Relaxed structures from a DFT study of interstitial F at the In core of the 30° Shockley partial in InP (F-43m)

They can include metastable forms and reference structures, such as a clean host or a free molecule. Learned potentials proposed many of the starting structures, and made any amorphous part.

The defect in the perfect supercell (FIn288P288), relaxed in r2SCAN:
577
Lattice="21.7031 -20.4618 0 21.7031 20.4618 0 0 0 16.707" pbc="T T T"
In 21.706 -20.453 0.004
P 21.706 -17.895 0.005
In 24.116 -17.046 0.005
P 16.879 -14.492 0.004
P 24.115 -14.488 0.004
In 19.29 -13.641 0.004
In 26.526 -13.636 0.003
P 12.056 -11.081 0.005
P 19.29 -11.082 0.004
P 26.526 -11.079 0.004
In 14.467 -10.23 0.005
In 21.702 -10.23 0.004
In 28.939 -10.225 0.002
P 14.467 -7.671 0.005
P 21.701 -7.671 0.004
P 28.943 -7.668 0.003
In 9.645 -6.818 0.005
In 16.878 -6.819 0.004
In 24.114 -6.819 0.003
P 9.647 -4.26 0.005
P 16.879 -4.26 0.003
P 24.112 -4.26 0.004
P 31.331 -4.262 0.011
In 4.823 -3.407 0.004
In 12.057 -3.408 0.005
In 19.29 -3.408 0.004
In 26.524 -3.409 0.003
In 33.736 -3.393 0.01
P 19.291 -0.85 0.004
P 4.824 -0.849 0.006
P 12.057 -0.85 0.004
P 26.525 -0.85 0.003
P 33.757 -0.834 0.008
In 7.234 0.002 0.004
In 14.468 0.003 0.004
In 21.702 0.003 0.004
In 28.938 0.001 0.003
P 7.233 2.559 0.004
P 14.468 2.56 0.004
P 21.702 2.56 0.003
P 28.936 2.56 0.002
P 36.171 2.554 0.001
In 9.643 3.411 0.004
In 16.879 3.414 0.003
In 24.113 3.414 0.002
In 31.347 3.413 0.001
In 38.58 3.408 0
P 9.64 5.966 0.004
P 16.879 5.97 0.004
P 24.112 5.972 0.001
P 31.346 5.972 0.003
In 12.05 6.818 0.002
In 19.292 6.82 0.009
In 26.523 6.825 0.002
In 33.758 6.822 0.004
P 12.045 9.37 0.002
P 19.294 9.371 0.014
P 26.524 9.383 0.002
In 14.46 10.208 0.018
In 21.699 10.238 0.003
In 28.934 10.235 0.004
P 21.715 12.794 0.013
P 28.938 12.793 0.004
In 24.118 13.644 0.01
P 24.118 16.203 0.004
In 19.311 17.07 0.017
P 38.619 -4.21 0.061
P 14.434 12.742 0.058
P 18.052 12.815 2.041
In 20.495 -17.051 2.094
P 20.496 -14.491 2.093
P 27.73 -14.491 2.092
In 15.672 -13.642 2.092
In 22.907 -13.64 2.093
P 15.673 -11.082 2.093
P 22.907 -11.081 2.092
P 30.141 -11.08 2.092
In 10.849 -10.229 2.093
In 18.084 -10.231 2.092
In 25.319 -10.229 2.092
In 32.554 -10.225 2.091
P 10.851 -7.67 2.094
P 18.084 -7.672 2.092
P 25.318 -7.671 2.091
P 32.538 -7.667 2.096
In 13.261 -6.819 2.093
In 20.495 -6.82 2.091
In 27.733 -6.82 2.088
In 34.953 -6.827 2.109
P 6.031 -4.259 2.093
P 13.263 -4.261 2.093
P 20.495 -4.261 2.091
P 27.722 -4.261 2.095
P 34.966 -4.261 2.085
In 8.44 -3.408 2.093
In 15.673 -3.408 2.092
In 22.907 -3.408 2.092
In 30.133 -3.41 2.096
In 37.378 -3.391 2.113
P 15.674 -0.85 2.092
P 22.907 -0.85 2.092
P 1.207 -0.85 2.093
P 8.441 -0.85 2.093
P 30.141 -0.849 2.092
P 37.37 -0.832 2.095
In 3.616 0.002 2.094
In 10.851 0.003 2.093
In 18.085 0.002 2.092
In 25.319 0.002 2.091
In 32.552 0.008 2.092
In 39.787 -0.002 2.088
P 3.617 2.561 2.094
P 10.851 2.56 2.092
P 18.085 2.559 2.092
P 25.318 2.561 2.09
P 32.55 2.567 2.092
P 39.787 2.561 2.091
In 6.028 3.414 2.092
In 13.262 3.414 2.092
In 20.496 3.411 2.093
In 27.73 3.413 2.09
In 34.965 3.408 2.088
P 13.263 5.97 2.091
P 20.498 5.966 2.095
P 27.729 5.971 2.09
P 34.964 5.969 2.092
In 8.438 6.826 2.092
In 15.678 6.818 2.098
In 22.907 6.825 2.091
In 30.14 6.823 2.091
P 15.681 9.369 2.101
P 22.908 9.382 2.091
P 30.141 9.382 2.092
In 25.317 10.234 2.092
In 18.081 10.265 2.088
P 25.326 12.792 2.096
In 20.464 13.635 2.088
In 27.733 13.645 2.095
P 20.512 16.198 2.098
In 22.915 17.052 2.097
P 21.701 -17.904 4.182
In 24.111 -17.052 4.182
P 16.877 -14.493 4.181
P 24.112 -14.493 4.181
In 19.288 -13.642 4.181
In 26.523 -13.64 4.181
P 12.055 -11.081 4.181
P 19.288 -11.083 4.181
P 26.522 -11.082 4.181
In 14.466 -10.231 4.181
In 21.7 -10.231 4.181
In 28.935 -10.229 4.181
P 14.467 -7.672 4.181
P 21.698 -7.673 4.18
P 28.927 -7.671 4.183
In 9.645 -6.819 4.183
In 16.878 -6.82 4.18
In 24.11 -6.821 4.179
In 31.339 -6.82 4.182
P 9.647 -4.261 4.181
P 16.878 -4.262 4.18
P 24.108 -4.262 4.181
P 31.344 -4.26 4.181
P 38.581 -4.264 4.19
In 4.825 -3.409 4.183
In 12.057 -3.409 4.181
In 19.289 -3.41 4.18
In 26.519 -3.41 4.182
In 33.761 -3.413 4.171
P 4.823 -0.85 4.182
P 12.057 -0.851 4.181
P 19.29 -0.852 4.18
P 26.522 -0.851 4.18
P 33.756 -0.85 4.178
P 40.992 -0.852 4.179
In 7.233 0.002 4.181
In 14.467 0.002 4.181
In 21.701 0.001 4.181
In 28.934 0.001 4.179
In 36.166 0.007 4.182
P 7.234 2.56 4.18
P 14.468 2.559 4.18
P 21.701 2.558 4.181
P 28.933 2.561 4.179
P 36.166 2.566 4.183
In 9.645 3.414 4.18
In 16.88 3.409 4.183
In 24.112 3.413 4.179
In 31.344 3.414 4.18
In 38.58 3.409 4.179
P 9.645 5.972 4.18
P 16.882 5.964 4.185
P 24.112 5.97 4.179
P 31.345 5.973 4.18
In 12.057 6.827 4.179
In 19.289 6.83 4.179
In 26.523 6.823 4.18
In 33.757 6.822 4.179
P 12.056 9.383 4.18
P 19.286 9.386 4.174
P 26.524 9.38 4.18
In 14.469 10.237 4.179
In 21.697 10.236 4.179
In 28.934 10.233 4.181
P 14.471 12.793 4.188
P 21.697 12.793 4.173
P 28.938 12.791 4.183
In 16.89 13.635 4.159
In 24.107 13.642 4.18
P 24.12 16.2 4.185
In 19.289 17.048 4.177
In 21.7 20.46 4.181
In 20.493 -17.055 6.27
P 20.493 -14.495 6.269
P 27.73 -14.493 6.269
In 15.671 -13.642 6.269
In 22.904 -13.643 6.27
P 15.671 -11.083 6.27
P 22.904 -11.084 6.269
P 30.14 -11.081 6.269
In 10.849 -10.232 6.271
In 18.082 -10.232 6.269
In 25.316 -10.232 6.269
In 32.553 -10.226 6.269
P 10.851 -7.673 6.27
P 18.082 -7.673 6.269
P 25.31 -7.673 6.268
P 32.55 -7.668 6.268
In 13.261 -6.821 6.27
In 20.494 -6.822 6.269
In 27.721 -6.82 6.269
In 34.968 -6.821 6.268
P 6.032 -4.262 6.27
P 13.262 -4.263 6.27
P 20.492 -4.264 6.269
P 27.726 -4.261 6.269
P 34.958 -4.261 6.266
In 8.441 -3.409 6.27
In 15.672 -3.41 6.269
In 22.903 -3.412 6.269
In 30.14 -3.41 6.268
In 37.373 -3.415 6.27
P 1.204 -0.853 6.271
P 8.44 -0.851 6.269
P 15.673 -0.853 6.269
P 22.905 -0.854 6.268
P 30.137 -0.851 6.267
P 37.37 -0.852 6.268
In 3.614 -0.001 6.27
In 10.85 0.002 6.269
In 18.085 -0.002 6.269
In 25.317 0.001 6.268
In 32.55 -0.002 6.266
In 39.783 -0.005 6.267
P 3.615 2.558 6.27
P 10.85 2.56 6.269
P 18.086 2.554 6.269
P 25.316 2.559 6.267
P 32.549 2.559 6.266
P 39.785 2.556 6.268
In 6.026 3.411 6.269
In 13.261 3.414 6.268
In 20.494 3.415 6.268
In 27.727 3.411 6.268
In 34.959 3.416 6.269
P 13.261 5.971 6.268
P 20.493 5.972 6.268
P 27.729 5.97 6.268
P 34.961 5.974 6.27
In 8.438 6.824 6.269
In 15.673 6.825 6.269
In 22.905 6.824 6.268
In 30.139 6.823 6.268
P 15.674 9.38 6.268
P 22.905 9.381 6.266
P 30.141 9.381 6.269
In 18.086 10.238 6.267
In 25.315 10.233 6.268
P 18.08 12.794 6.268
P 25.315 12.79 6.269
In 20.492 13.637 6.267
In 27.726 13.642 6.269
P 20.496 16.198 6.267
In 22.905 17.05 6.27
P 38.581 -4.267 8.346
P 14.471 12.79 8.346
P 21.7 -17.905 8.359
In 24.11 -17.053 8.359
P 16.876 -14.494 8.357
P 24.111 -14.494 8.358
In 19.288 -13.643 8.358
In 26.522 -13.641 8.357
P 12.054 -11.083 8.36
P 19.288 -11.084 8.357
P 26.521 -11.084 8.357
In 14.465 -10.232 8.359
In 21.699 -10.232 8.358
In 28.934 -10.231 8.358
P 14.466 -7.674 8.359
P 21.698 -7.674 8.358
P 28.925 -7.673 8.355
In 9.644 -6.821 8.358
In 16.877 -6.822 8.357
In 24.11 -6.822 8.359
In 31.336 -6.821 8.354
P 9.646 -4.262 8.358
P 16.877 -4.264 8.357
P 24.107 -4.263 8.357
P 31.342 -4.261 8.356
In 4.824 -3.41 8.357
In 12.056 -3.41 8.358
In 19.288 -3.412 8.358
In 26.519 -3.411 8.356
In 33.759 -3.414 8.361
P 4.822 -0.851 8.358
P 12.056 -0.852 8.357
P 19.289 -0.854 8.358
P 26.521 -0.852 8.356
P 33.754 -0.852 8.353
P 40.991 -0.854 8.356
In 7.232 0.001 8.357
In 14.466 0.001 8.357
In 21.7 -0.001 8.356
In 28.933 0 8.357
In 36.164 0.006 8.354
P 7.233 2.559 8.357
P 14.467 2.558 8.356
P 21.701 2.557 8.354
P 28.932 2.559 8.356
P 36.165 2.565 8.354
In 9.643 3.413 8.357
In 16.879 3.409 8.356
In 24.111 3.412 8.356
In 31.343 3.413 8.354
In 38.579 3.408 8.357
P 9.644 5.97 8.357
P 16.88 5.964 8.354
P 24.111 5.969 8.355
P 31.344 5.971 8.356
In 12.056 6.824 8.358
In 19.287 6.828 8.358
In 26.522 6.822 8.356
In 33.756 6.82 8.361
P 12.055 9.381 8.357
P 19.285 9.385 8.36
P 26.524 9.379 8.355
In 14.469 10.234 8.359
In 21.696 10.235 8.355
In 28.934 10.232 8.357
P 21.695 12.792 8.36
P 28.937 12.79 8.356
In 16.891 13.632 8.38
In 24.105 13.641 8.358
P 24.12 16.199 8.354
In 19.288 17.047 8.357
In 21.698 20.458 8.36
In 20.493 -17.052 10.447
P 20.495 -14.493 10.446
P 27.728 -14.493 10.445
In 15.671 -13.644 10.446
In 22.906 -13.641 10.446
P 15.671 -11.084 10.447
P 22.906 -11.083 10.446
P 30.139 -11.082 10.446
In 10.847 -10.231 10.448
In 18.083 -10.232 10.446
In 25.318 -10.23 10.447
P 10.849 -7.673 10.447
P 18.082 -7.674 10.446
P 25.317 -7.672 10.446
P 32.534 -7.671 10.439
In 13.26 -6.821 10.447
In 20.494 -6.822 10.447
In 27.731 -6.821 10.45
In 34.948 -6.826 10.421
P 6.029 -4.261 10.446
P 13.261 -4.263 10.446
P 20.494 -4.263 10.446
P 27.72 -4.263 10.443
P 34.965 -4.26 10.447
In 8.439 -3.409 10.447
In 15.672 -3.411 10.445
In 22.905 -3.41 10.446
In 30.132 -3.412 10.442
In 37.38 -3.395 10.425
P 1.206 -0.851 10.448
P 8.439 -0.851 10.445
P 15.672 -0.853 10.445
P 22.905 -0.852 10.445
P 30.139 -0.851 10.443
P 37.368 -0.836 10.44
In 3.614 0.001 10.447
In 10.85 0.001 10.446
In 18.084 0 10.446
In 25.317 0 10.446
In 32.551 0.006 10.44
In 39.784 -0.003 10.446
P 3.615 2.559 10.447
P 10.85 2.558 10.445
P 18.083 2.557 10.446
P 25.317 2.559 10.444
P 32.549 2.565 10.441
P 39.785 2.559 10.445
In 6.026 3.412 10.445
In 13.261 3.412 10.445
In 20.495 3.408 10.443
In 27.728 3.411 10.445
In 34.964 3.406 10.45
P 13.261 5.968 10.445
P 20.497 5.964 10.44
P 27.727 5.97 10.445
P 34.963 5.967 10.448
In 8.437 6.823 10.446
In 15.676 6.818 10.442
In 22.905 6.824 10.443
In 30.139 6.821 10.446
P 15.681 9.369 10.438
P 22.907 9.38 10.441
P 30.14 9.38 10.446
In 10.85 10.234 10.447
In 25.316 10.232 10.444
In 18.082 10.264 10.448
P 25.325 12.79 10.441
In 20.463 13.633 10.447
In 27.732 13.643 10.444
P 20.511 16.197 10.435
In 22.914 17.05 10.443
P 18.052 12.813 10.498
In 21.706 -20.453 12.537
P 21.705 -17.895 12.535
In 24.115 -17.047 12.536
P 16.878 -14.494 12.534
P 24.114 -14.489 12.535
In 19.289 -13.642 12.535
In 26.526 -13.637 12.535
P 12.055 -11.082 12.536
P 19.289 -11.083 12.534
P 26.526 -11.08 12.534
In 14.466 -10.231 12.535
In 21.701 -10.231 12.535
In 28.939 -10.226 12.538
P 14.466 -7.672 12.535
P 21.7 -7.672 12.534
P 28.942 -7.669 12.535
In 9.644 -6.819 12.536
In 16.878 -6.82 12.534
In 24.113 -6.82 12.535
P 9.646 -4.261 12.535
P 16.878 -4.262 12.534
P 24.11 -4.262 12.534
P 31.332 -4.263 12.525
P 38.618 -4.21 12.476
In 4.822 -3.408 12.536
In 12.056 -3.409 12.535
In 19.289 -3.41 12.534
In 26.523 -3.41 12.535
In 33.736 -3.394 12.524
P 4.823 -0.85 12.535
P 12.056 -0.851 12.534
P 19.29 -0.852 12.534
P 26.523 -0.851 12.533
P 33.757 -0.835 12.523
P 41.002 -0.834 12.535
In 7.233 0.001 12.534
In 14.467 0.001 12.534
In 21.701 0.002 12.534
In 28.937 -0.001 12.533
P 7.231 2.558 12.534
P 14.467 2.558 12.533
P 21.701 2.559 12.533
P 28.935 2.559 12.532
P 36.17 2.552 12.535
In 9.642 3.41 12.534
In 16.878 3.413 12.535
In 24.112 3.413 12.533
In 31.347 3.411 12.533
In 38.579 3.407 12.536
P 9.639 5.965 12.534
P 16.878 5.968 12.535
P 24.111 5.971 12.532
P 31.346 5.971 12.534
In 12.049 6.818 12.534
In 19.291 6.818 12.527
In 26.521 6.824 12.534
In 33.758 6.82 12.536
P 12.044 9.369 12.536
P 19.294 9.369 12.521
P 26.523 9.381 12.533
In 14.457 10.211 12.519
In 21.698 10.236 12.531
In 28.933 10.233 12.534
P 14.431 12.744 12.474
P 21.715 12.793 12.52
P 28.937 12.791 12.534
In 24.118 13.643 12.527
P 24.117 16.202 12.535
In 19.311 17.069 12.517
In 31.364 -6.826 12.554
In 36.184 -0.015 12.558
In 16.806 13.693 12.656
In 20.492 -17.054 14.624
P 20.495 -14.493 14.623
P 27.732 -14.489 14.622
In 15.672 -13.641 14.623
In 22.906 -13.64 14.623
P 15.673 -11.082 14.623
P 22.907 -11.081 14.623
P 30.149 -11.076 14.623
In 10.849 -10.229 14.624
In 18.084 -10.23 14.623
In 25.32 -10.229 14.623
In 32.559 -10.199 14.623
P 10.851 -7.671 14.624
P 18.084 -7.671 14.622
P 25.319 -7.671 14.622
P 32.61 -7.649 14.621
In 13.261 -6.819 14.624
In 20.496 -6.82 14.623
In 27.734 -6.821 14.623
In 35.095 -6.773 14.622
P 6.031 -4.26 14.623
P 13.263 -4.261 14.623
P 20.495 -4.261 14.622
P 27.728 -4.261 14.622
P 34.897 -4.212 14.62
In 37.376 -3.558 14.623
In 8.44 -3.408 14.623
In 15.673 -3.408 14.622
In 22.907 -3.409 14.623
In 30.143 -3.411 14.621
P 15.674 -0.85 14.622
P 22.907 -0.85 14.622
P 30.142 -0.85 14.621
P 37.376 -0.915 14.622
P 1.209 -0.849 14.624
P 8.441 -0.85 14.623
In 3.617 0.002 14.624
In 10.851 0.002 14.623
In 18.085 0.002 14.623
In 25.32 0.002 14.622
In 32.556 -0.001 14.619
In 39.76 -0.013 14.62
P 3.618 2.562 14.624
P 10.851 2.559 14.622
P 18.085 2.559 14.622
P 25.318 2.561 14.621
P 32.553 2.561 14.62
P 39.786 2.553 14.621
In 6.028 3.414 14.622
In 13.262 3.414 14.622
In 20.496 3.414 14.622
In 27.73 3.412 14.621
In 34.967 3.409 14.622
P 13.262 5.969 14.621
P 20.494 5.971 14.621
P 27.729 5.971 14.621
P 34.964 5.97 14.623
In 8.441 6.829 14.623
In 15.673 6.831 14.623
In 22.904 6.826 14.621
In 30.14 6.823 14.622
P 15.675 9.385 14.62
P 22.907 9.383 14.62
P 30.141 9.382 14.622
In 18.103 10.212 14.621
In 25.316 10.237 14.622
P 18.155 12.745 14.621
P 25.32 12.794 14.622
In 20.523 13.636 14.62
In 27.729 13.644 14.623
F 15.674 14.495 14.621
P 20.495 16.202 14.621
In 22.901 17.051 14.623
In 16.81 13.692 16.593
In 31.366 -6.824 16.688
P 41.002 -0.833 16.705
In 36.184 -0.012 16.686
